Calculated properties

GGA-PBEsol gives ZrVW4 (space group F-43m) a compression modulus of 236 GPa.
GGA-PBEsol predicts that LiZrRhSn (space group F-43m) has a heat of formation of -0.8 eV atom⁻¹.
MACE-MPA-0 (machine-learned potential) predicts that Ba2PbV6O18 (space group C222, #21) has a volume per atom of 16 Å^3/atom.
LDA predicts that PdAuIn2 (space group P-3m1, #164) (-3% biaxial strain in the (0001) plane) has a density of states within about 0.2 eV of the Fermi energy of 0.498 states/eV per atom, a Fermi-surface average of vF of 7.991 10⁵ m/s, a ΔE vs. the undeformed cell of 15.88 meV atom⁻¹ and an average of the two in-plane principal stresses (tension taken as positive) of -3.309 GPa.
SevenNet-0 (machine-learned potential) predicts that RbClF (space group I4/mmm, #139) has a heat of formation of -1.8 eV atom⁻¹.
rVV10 gives MoO2Cl2 (space group Cc) a lowest optical phonon frequency at Γ (imaginary shown as negative) of 51.14 cm^-1.
HSE gives Y2NiZn (space group P4/mmm, #123) (remark: doubtful: it includes the strain energy of another functional's geometry) a heat of formation of -0.4 eV atom⁻¹.
DD-PBE0 predicts that AlSiP (space group P3m1, #156) (-4.5% uniaxial strain along [0001]) has a theoretical minimum direct band gap of 1.851 eV.